Q: What does PBE0 give for substitutional C on the N site (C<sub>N</sub>) in rhombohedral MgCa<sub>3</sub>LiB<sub>3</sub>N<sub>6</sub> in R-3m (1 out of 12)?
A: The computed gap between the highest occupied and lowest unoccupied levels is 1.999 eV, the total spin moment m<sub>s</sub> of the cell is 1 μB and the largest single-site spin moment (m<sub>max</sub>) is 0.207 μB.

Q: What does LDA give for a neutral Se vacancy in Se in P3121 (27-atom cell)?
A: The computed gap between the highest occupied and lowest unoccupied levels is 0.000 eV.